crystal; symmetry; case; method; remark; result
KAc2Te3; No. 194; (0001) surface plane; r2SCAN+rVV10; -; work function 1.02 eV
In17PaMo2TcO36; No. 1; -; r2SCAN; -; formation energy from the elements -1.95 eV per atom
K2Cu2HfTe4; No. 132; -; r2SCAN; -; ion-clamped dielectric constant (r²SCAN) 6.01
K2Sn2O3; I213; -; HSE06; -; net magnetization 0.00 μ_B/atom
Ti3W2NiCu3; No. 107; -; r2SCAN; -; formation energy from the elements -0.18 eV per atom
ordered Cs0.5Na0.5Si; No. 142; (0 0 1) surface plane; band alignment in G0W0 (on r2SCAN's bands); -; "G₀W₀ ionisation potential (IP) 2.80 eV; E_vac − E_CBM (G0W0, most stable face) 0.98 eV"
SrMg2Se3; No. 164; -; r2SCAN+rVV10; -; "modulus of rigidity 36 GPa; Young's modulus E 91 GPa"
BeAl15Hf7O36(AsO4); No. 1; -; r2SCAN0; -; calculated band-gap energy 7.00 eV
HfI2Cl2; No. 65; -; r2SCAN+rVV10; -; net magnetization 0.00 μ_B/atom
Al(NH3)PO4; No. 143; (2-1-11) surface plane; r2SCAN+D4; -; surface energy γ 1.07 J/m2
cubic spinel Ge3N4; -; -; r2SCAN (on a learned potential's structures, which DFT didn't relax again where its forces were small, with any size correction from that potential's own relaxations); here with no correction for the supercell's size; migration energy Em of Cu_i along the easiest route 1.01 eV
KIn4As3Se2; No. 115; -; r2SCAN+rVV10; -; net magnetization 0.00 μ_B/atom
Na6O(SO4)2; No. 225; -; HSE06; -; calculated minimum direct energy gap 4.72 eV
MgMo3F20; P21/c; -; r2SCAN+U+rVV10; -; "mass density 3.51 g/cm³; energy above the lowest-energy combination of other phases 61 meV atom⁻¹"
Ni2Rh3; No. 11; -; r2SCAN; -; "modulus of rigidity 82 GPa; Young's modulus E 221 GPa"
Y2BiScS6; No. 73; -; r2SCAN; -; net magnetization 0.00 μ_B/atom
Cs4Rb6K4Si4Te3F24; No. 166; -; r2SCAN; -; net magnetization 0.00 μ_B/atom
rocksalt CaS; No. 225; -; the study of doping limits (r2SCAN+rVV10, against HSE06's band edges); -; "p-type Fermi level limit above Ev -0.57 eV; EC − EF at the n-type doping limit -1.43 eV"
Ca2PbF6; No. 174; -; r2SCAN; -; net magnetization 0.00 μ_B/atom
Ti3C2Sb2; No. 166; -; r2SCAN; -; "mass density 5.96 g/cm³; energy above the lowest-energy combination of other phases -13 meV atom⁻¹; cohesion energy 5.66 eV per atom; total DOS at the Fermi energy 0.24 per eV per atom"
YSn2Ge; No. 63; -; r2SCAN; -; compression modulus 69 GPa
SrCu3O4; No. 65; -; r2SCAN+U; -; formation energy from the elements -1.38 eV per atom
Li23CuHf12O36; C2; -; r2SCAN; -; "mass density 6.79 g/cm³; energy above the lowest-energy combination of other phases 15 meV atom⁻¹; cohesion energy 5.99 eV per atom"
Sc5GeNb18S36; P312; -; r2SCAN; -; "mass density 4.53 g/cm³; energy above the lowest-energy combination of other phases 2 meV atom⁻¹; cohesion energy 5.63 eV per atom; total DOS at the Fermi energy 0.08 per eV per atom"